Calculated properties

orthorhombic PbSi<sub>5</sub>C<sub>2</sub> (space group Amm2, No. 38) by HSE06 hybrid DFT → formation energy 0.51 eV per atom